First-principles data

With GGA-PBE, we obtain for Cu7Ga (P2/m) an electronic density of states at the Fermi level N(E$_F$) of 0.330 states/eV per atom.